Calculated properties

| Compound | Symmetry | Method | Remark | Total magnetic moment per atom [μB/atom] |
|---|---|---|---|---|
| CoN2 | Pa-3 | PBEsol | - | 0.00 |
| TlGaSe2 | I-4m2 | r2SCAN+rVV10 | - | 0.00 |
| sarcopside-type Ni3(PO4)2 | - | r2SCAN+U | the magnetic order is undecided | 0.15 |
| CHBNF3 | Pnma, orthorhombic | HSE06+D3 | - | 0.00 |
| MgIn2SiN4 | Pna2_1, orthorhombic | r²SCAN | - | 0.00 |
| TaBeB | I4_1md, tetragonal | r²SCAN | - | 0.00 |
| MgSn(BO3)2 | R-3, rhombohedral | r²SCAN | - | 0.00 |
| Ta2Au2Ge | I4/mmm, tetragonal | r²SCAN | - | 0.00 |
| TaMo2O6 | P42nm | HSE06 | - | 0.00 |
| SrNi3B3 | P-1 | r²SCAN | - | 0.00 |
| Fe2AlMoO6 | R3, rhombohedral | r2SCAN+U | - | 0.00 |
| Sn3O5Te | P-1, triclinic | r2SCAN+rVV10 | - | 0.00 |
| Ba2HgF6 | Cmce, orthorhombic | r²SCAN | - | 0.00 |
| Mn3Al2Si4 | Cmcm, orthorhombic | r²SCAN | - | 0.00 |
| BaMg2Sb2 | P-3m1 | r²SCAN | - | 0.00 |
| P4Se2S8 | I41/amd | r²SCAN | - | 0.00 |
| TcMn2C | Cmcm, orthorhombic | r²SCAN | - | 0.00 |
| Al2SnO5 | Pnnm, orthorhombic | r2SCAN+rVV10 | - | 0.00 |
| ScRhCu2 | P3, trigonal | r²SCAN | - | 0.00 |
| Co4Si7 | R-3m | r²SCAN | - | 0.00 |
| antiperovskite MgCo3C | - | r²SCAN | - | 0.00 |
| Ca3Zr4As3 | Cmmm, orthorhombic | r²SCAN | - | 0.00 |
| YCoTiI7 | P-1, triclinic | r2SCAN+U+rVV10 | the magnetic order is undecided | 0.10 |
| CrTiO4 | I4_1/a, tetragonal | r2SCAN+U | - | 0.33 |